First-principles data

GGA-PBE gives NaLaSn2O6 [C2/m] a formation energy from the elements of -2.03 eV atom⁻¹.